First-principles data

compound & symmetry & case & functional & remark & result \\
\hline
V_O near the a-Al2O3/a-InGaZn4O7 interface & - & z = 6.7 Å into a-InGaZn4O7 (z = 0 at interface 2), bonding neighbors: 1 Ga, 1 In, 1 Zn & HSE06 & one site in one model & total spin magnetisation in charge state 0 0.00 μ_B; shortest Ga–Zn separation across the vacancy, charge state 0 2.54 Å \\
Co(0001) slab carrying a complete H adlayer in the fcc hollows & - & reaction SiMe3(NMe2) → C5H14NSi* + H* (by C-H scission; SiMe3(NMe2) = (dimethylamino)trimethylsilane), 0.84 nm² supercell & RPBE//r2SCAN+rVV10 & not checked against measurements; its electronic state is in doubt & ΔE_rxn (separated reactants → adsorbed products, surface annealed) 2.27 eV \\
hydroxylated monoclinic HfO2 (-111) facet with 2.3 terminal OH and 2.3 μ-OH groups per nm² & - & surface Hf atom (bonded to 7 O; 1.8 Å below the adsorbate-free surface's top heavy atom) beside reacted HCOOH (split into CHO2 (on Hf) and H (on O)), coverage 0.76 × 10¹⁴ cm⁻² & r2SCAN ΔSCF on r2SCAN+rVV10 geometries & its lab check passed, but had no case like this; other products may be lower; less sure for a transition metal in a compound & ΔE_B(Hf 4f7/2) relative to the substrate line 0.19 eV; initial-state term of ΔE_B(Hf 4f7/2) relative to the substrate line 0.08 eV; core-hole screening contribution to the Hf 4f7/2 BE shift relative to the substrate signal 0.11 eV \\
non-crystalline In–Ga–Zn oxide with [In]:[Ga]:[Zn] = 2:1:2 & - & Zn atom (bonded to 4 O; 3.62 Å from the defect) at an O vacancy (charge 0; the missing O was bonded to 1 In and 3 Zn; nearest metals Zn at 1.5 Å, Zn at 1.6 Å, In at 2.0 Å, Zn at 3.1 Å and Ga at 3.6 Å) & LAK on r2SCAN geometries & such values missed their lab check; a learned potential made the glass & ⁶⁷Zn C_Q 20.7 MHz \\
InGaZnO4 quenched into the amorphous state at 3 K ps⁻¹ & - & In atom (neighbours O at 2.10, 2.12, 2.16, 2.23, 2.24 and 2.41 Å; nearest metal Zn at 2.95 Å; 4.71 Å from the defect) at an O vacancy (charge +1; the missing O was bonded to 1 Ga and 3 Zn; nearest metals Ga at 1.8 Å, Zn at 2.1 Å, Zn at 2.9 Å, Zn at 3.1 Å and Ga at 3.3 Å) & r2SCAN & not checked against measurements; a learned potential made the glass; it may ionize in a larger cell; this method's Ga and In couplings were 30 to 70% too small in two measured radicals; the isotropic part lacks core polarization; this form is never the stable one in HSE06 & ¹¹⁵In isotropic hyperfine coupling constant 58.1 MHz; ¹¹⁵In A-tensor principal value (smallest by absolute value) 57.0 MHz; principal value of A(¹¹⁵In) with the second-largest magnitude 57.4 MHz; ¹¹⁵In hyperfine coupling tensor principal component (largest in magnitude) 60.0 MHz \\
gas-phase dissociative electron attachment e⁻ + AlMeF2 → AlF2⁻ + CH3 & - & - & PBE0-D3(BJ)//ωB97X-D3(BJ) & not checked against measurements & reaction threshold energy from thermochemistry at 0 K 1.60 eV \\
V_O near the a-SiO2/a-InGaZnO4 interface, model 2 & - & 6.4 Å into the amorphous InGaZnO4 from interface 2, total charge 0, reaction: the O vacancy + H2 → 2 H on its cations & HSE06 & one path at one site in one model; an end point may not be fully relaxed; not checked against measurements & relative energy of the final state (zero: separated neutral site and H2 gas molecule) 0.51 eV \\
non-crystalline In–Ga–Zn oxide with [In]:[Ga]:[Zn] = 2:1:1 & - & In atom (bonded to 6 O; 3.75 Å from the defect) at interstitial H (charge -1; as H on metal; nearest metals Ga at 1.5 Å, In at 2.3 Å, In at 2.9 Å, In at 3.1 Å and In at 3.3 Å) & LAK on r2SCAN geometries & such values missed their lab check, which had only other elements; a learned potential made the glass; usually not the lowest form at this charge; includes a lasting rearrangement of the glass & quadrupole coupling constant C_Q of ¹¹⁵In 189 MHz \\
gas-phase reaction GaMe3 → GaMe2 + Me & - & - & PBE0-D3(BJ) & - & Ga-C internuclear distance to the outgoing ligand in the undissociated reactant 1.965 Å; total Mayer-Wiberg bond order to the leaving ligand 0.87; relaxed force constant of the dissociating bond 226 N/m; net Bader charge on the leaving group in the reactant -0.44 e; electronic dissociation energy to unrelaxed fragments 359 kJ mol⁻¹ \\
amorphous Al2O3 surface bearing 7.2 OH groups per nm² & - & H2 adsorbed on a full inhibitor layer of butylphosphonic acid (bound by BuPO3H2 + OH* → PC4H10O3* + H2O; 5.4 per nm²), 1.11 nm² supercell & rev-vdW-DF2//r2SCAN+rVV10 & r2SCAN+rVV10 missed its lab check on layers' densities and losses; one patch of a glass that a learned potential made; the reference surface relaxed to a lower form; the slab has a lower form & energy change on adsorption of the intact molecule (negative if bound) -0.09 eV \\
breakdown of CHOH already adsorbed on Al/Ni-terminated NiAl(110) into CH* and OH* & - & - & r2SCAN+rVV10//rev-vdW-DF2 & the same calculation in rev-vdW-DF2 missed its lab check & activation energy from the adsorbed reactant 0.22 eV \\
gas-phase reaction SiH(CH3)3 + CH3OH → Si(CH3)3(OCH3) + H2 & - & - & transition-state theory with Eckart tunneling on ωB97M-V//ωB97X-D3(BJ) & this method missed its lab check on rates & common logarithm of the limiting high-pressure reaction probability per collision at 100 °C -24.3; common logarithm of the limiting high-pressure reaction probability per collision at 200 °C -20.2; common logarithm of the limiting high-pressure reaction probability per collision at 300 °C -17.6; common logarithm of the limiting high-pressure reaction probability per collision at 400 °C -15.7 \\
reaction MoH2Cp2* → MoH2(cyclo[CCHCHCHCH])(Cp)* + H* on Mo(110) precovered with 1.7 (Cp) per nm² & - & surface cell area 1.75 nm² & RPBE//rev-vdW-DF2 & the clean surface's value is doubtful & ΔΔE_TS (covered − clean, each vs. gas phase) 1.01 eV \\
SiC (polytype 4H, P63mc) with 3.8×10²⁰ cm⁻³ of As impurities at 0.781% occupancy of the Si sublattice & - & neutral dopant in a periodic supercell, quasi-cubic site with 4 C neighbors, undoped r2SCAN lattice parameters, 3m site symmetry, without SOC & LAK on r2SCAN geometries & not checked against measurements; another form is close in energy, and other methods may prefer it & electron–dopant coupling strength (RMS matrix element × cell volume, Δk = 1.18 Å⁻¹, 0.00 eV from the CB edge) 18 eV Å³ \\
surface reaction CCC(CH3)CO(ads) + O(ads) → CCC(CH2)CO(ads) + OH(ads) on Ru(10-15) & - & - & RPBE//rev-vdW-DF2 & not checked against measurements & Δ_rE for separately adsorbed species 0.56 eV \\
gas-phase dissociative electron attachment e⁻ + SiCpMe2 → SiMe2 + Cp⁻ & - & - & B2GP-PLYP-D3(BJ)//ωB97X-D3(BJ) & not checked against measurements & reaction threshold energy from thermochemistry at 0 K 0.26 eV \\
2H-WSe2 & P63/mmc & P on Se's site, 2H polytype, at the measured lattice, charge -1, atom: Se with 3 W at 2.52 Å, 3.3 Å from the defect & PBEsol ΔSCF on r2SCAN geometries & such values missed their lab check, which had only other elements & Se 3d core-electron binding energy shift (ΔCEBE) relative to the pristine lattice -0.42 eV \\
gaseous TiCl4(PH3) & - & name: tetrachloro(phosphine)titanium & ωB97M-V without VV10//ωB97X-D3(BJ) & - & permanent dipole moment 4.22 D \\
gas-phase dissociation InMe2Cl⁺ → InMe2⁺ + Cl & - & - & ωB97M-V//ωB97X-D3(BJ) & not checked against measurements & fragmentation energy at 0 K 1.22 eV \\
coincidence interface of Cu(111) with N-terminated wurtzite AlN(000-1) & - & coincidence-site match of 13:9 surface cells, θ = 13.9°, AlN strain -2.2%, -2.2% & r2SCAN & an idealized interface; the clean interface may be only metastable & lowest formation energy of an interfacial Cu vacancy (against bulk Cu) 0.44 eV; lowest formation energy of an interfacial Cu interstitial (against bulk Cu) 0 eV \\
V_As near the interface of Al2O3 with cation-terminated In0.5Ga0.5As(001) & - & at a depth of 7.9 Å in In0.5Ga0.5As from interface 2 with Al2O3, bottom In0.5Ga0.5As(001) face with cation termination, site with bonds to 2 Ga and 2 In & HSE06 & one site in one model & total spin magnetisation in charge state +2 1 μ_B; d(In–In), shortest across the vacancy in the +2 charge state 3.99 Å; highest Hirshfeld atomic spin density, on In, q = +2 0.26 μ_B \\
Ni(tmeda)Cl2 adsorbed on Ni/Si-terminated NiSi(111) & - & tmeda: tetramethylethylenediamine & r2SCAN+rVV10//rev-vdW-DF2 & the same calculation in rev-vdW-DF2 missed its lab check; may be bound too weakly, as this method favours another spin & ΔE_ads (negative for stable adsorption) -2.18 eV; ΔE_f (vs. Ni(s), CH4(g), NH3(g), HCl(g), H2(g)) 2.89 eV \\
Ni_Pt defect 2.3 Å below the Pt(111) surface & - & - & r2SCAN+rVV10 on rescaled rev-vdW-DF2 geometries & the same calculation in rev-vdW-DF2 missed its lab check on pure metals; magnetic, but relaxed without spin; reference state: magnetic, but relaxed without spin & impurity segregation energy, E(this site) − E(same site type 4.6 Å deep) -0.02 eV \\
one He atom on free-standing graphene with a divacancy whose 4 rim atoms are replaced by O & - & physisorbed & r2SCAN+rVV10 & - & magnetic moment from the integrated net spin density 0.00 μ_B \\
fluorine-terminated (0001) surface of α-quartz SiO2 (9.7 F atoms per nm²) & - & etch step (*O)2SiF2 + FNO(g) → (*O)SiF3 + *ONO (FNO breaking the Si-O back bond), 1.44 nm² surface cell & rev-vdW-DF2//r2SCAN+rVV10 & r2SCAN+rVV10 missed its lab check on barriers; a lower path may exist & activation energy from the adsorbed state 0.69 eV; energy of the transition state with respect to the infinitely separated reactants 0.53 eV; back-reaction barrier 0.24 eV; largest energy rise from any state to a later one on the reaction profile (overall barrier) 0.70 eV \\
Se vacancy with added N near the interface of amorphous HfO2 on monolayer WSe2 & - & 1.6 Å from interface 1, on the WSe2 monolayer side & HISS & one site in one model; shallow levels aren't counted & lowest-energy charge state when the Fermi level lies at the monolayer WSe2 valence-band edge 0.00 e; equilibrium charge state (E_F at the 1L-WSe2 CBM) -1 e \\
gas-phase reaction SiH3(NsBu2) + HF → SiH2F(NsBu2) + H2 & - & - & PBE0-D3(BJ) & - & magnitude of the imaginary frequency at the transition state 961 1/cm; transition-state F-H bond length (bond being broken) 1.246 Å; transition-state Si-H bond length (bond being broken) 1.732 Å; length of the incipient H-H bond at the saddle point 0.934 Å; d(Si-F) of the forming bond in the transition state 1.996 Å \\
non-crystalline In–Ga–Zn oxide with [In]:[Ga]:[Zn] = 3:1:1 & - & In atom (bonded to 6 O at 2.10 to 2.28 Å), non-defective cell, melt-quench realization 1 & r2SCAN with semicore states & such values missed their lab check, which had only other elements; a learned potential made the glass & quadrupole coupling constant C_Q of ¹¹⁵In -231 MHz \\
the reaction HCO* → CO* + H* on Al/Sc-terminated Al3Sc(111) & - & - & optB88-vdW//rev-vdW-DF2 & not checked against measurements & Δ_rE for separately adsorbed species 0.21 eV \\
amorphous In-Ga-Zn oxide (In:Ga:Zn = 1:3:2) & - & O atom (bonded to 3 Ga; 3.93 Å from the defect) at interstitial H (charge +1; as a hydroxyl; nearest metals Zn at 2.5 Å, In at 2.5 Å, Ga at 2.5 Å, Zn at 2.6 Å and In at 2.7 Å) & LAK on r2SCAN geometries & such values missed their lab check; a learned potential made the glass & C_Q (e²qQ/h) of ¹⁷O 4.97 MHz \\
non-crystalline In–Ga–Zn oxide with [In]:[Ga]:[Zn] = 1:4:1 & - & Ga atom (neighbours O at 1.87, 1.95, 1.97, 1.97, 2.11 and 2.29 Å; nearest metal Ga at 2.89 Å; 4.45 Å from the defect) at an O vacancy (charge +1; the missing O was bonded to 1 In and 1 Ga; nearest metals Ga at 1.9 Å, In at 1.9 Å, Ga at 2.7 Å, Zn at 3.0 Å and Ga at 3.6 Å) & LAK on r2SCAN geometries & not checked against measurements; a learned potential made the glass; the isotropic part lacks core polarization; this form is never the stable one in HSE06 & isotropic component of the ⁶⁹Ga hyperfine coupling tensor 40.4 MHz; principal hyperfine parameter A_ii(⁶⁹Ga), smallest by absolute value 38.2 MHz; principal ⁶⁹Ga HFCC (middle in magnitude) 38.3 MHz; ⁶⁹Ga hyperfine tensor eigenvalue of greatest magnitude 44.6 MHz \\
zinc-blende CdTe & F-43m & Pt-for-Cd substitution & r2SCAN+rVV10 with HSE06 band edges & such peaks were too low in GaN & emission peak energy for radiative hole capture in charge state -1 0.86 eV \\